ScPtCuZn (I-4m2), on the lattice of ScPtPdZn; DFT (PBEsol) (remark: without LO-TO splitting); top zone-centre optical mode: 259 1/cm